DFT results

Ta5Ru in C2/m was studied in r²SCAN, where its V_zz at the Ru nucleus equals 7.78 ×10²¹ V/m², its Ru-site field-gradient asymmetry parameter equals 0.49, its Ru NQCC (absolute value) equals 86.5 MHz and its highest-frequency Ru NQR line equals 24.9 MHz.

Zn4MnSe5 in R3m was studied in r²SCAN, where its K_0 equals 62 GPa.

Within r2SCAN+rVV10, BrCeN in P4/nmm is found to have a calculated direct band gap of 1.62 eV.

Within r2SCAN+U+rVV10, MnF3·3H2O in P21/c is found to have a nearest-neighbour bond length d(O–H) of 0.97 Å, a nearest-neighbour bond length d(H–F) of 1.65 Å and a nearest-neighbour bond length d(Mn–F) of 1.82 Å.

Y4SiCBi in Cmcm was studied in r²SCAN, where its C11 equals 139 GPa, its C12 equals 32.6 GPa, its C13 equals 46.8 GPa, its C22 equals 161 GPa, its C23 equals 34.3 GPa and its C33 equals 138 GPa.

C₂CaO₆Sr in Pmc2₁ was studied in r2SCAN shifted to the HSE06 gap, where its energy at which direct absorption first reaches 1 per micrometre equals 7.19 eV, its calculated E_onset − E_g equals 0.41 eV, its energy at which direct absorption first reaches 10 per micrometre equals 8.35 eV, its α at 589 nm (direct transitions only) equals 0.00 per μm and its theoretical maximum power conversion efficiency of a 0.5 μm thick solar cell from direct absorption equals 0.0 %.

As₂Ni₄Zr in P4₂/mnm was studied in r²SCAN, where its mean atoms-in-molecules (AIM) basin volume for Zr equals 13.8 Å³, its mean atoms-in-molecules (AIM) basin volume for Ni equals 11.3 Å³ and its mean atoms-in-molecules (AIM) basin volume for As equals 16.4 Å³.

Within r2SCAN+rVV10, RbLaMgCl6 in P-31c is found to have a mean atoms-in-molecules (AIM) basin volume for Rb of 29.0 Å³, a mean atoms-in-molecules (AIM) basin volume for La of 21.0 Å³, a mean atoms-in-molecules (AIM) basin volume for Mg of 5.5 Å³ and a mean atoms-in-molecules (AIM) basin volume for Cl of 36.2 Å³.

AlCu₆Si in P4/mmm was studied in r²SCAN, where its imaginary dielectric function ε_2 (interband only) at 3 eV equals 9.1 and its imaginary dielectric function ε_2 (interband only) at 5 eV equals 7.4.

Within r²SCAN, SrCaZnGa in Amm2 is found to have a Re(ε) at 633 nm of -7.7 and an ε_2 at 633 nm of 9.7.

Mn₄RuV₅ in P4/mmm was studied in r²SCAN, where its Ru magnetic moment equals 0.52 Bohr magnetons.

ScZrNiRu in Pmmm was studied in r²SCAN, where its imaginary dielectric function ε_2 (interband only) at 3 eV equals 17 and its imaginary dielectric function ε_2 (interband only) at 5 eV equals 11.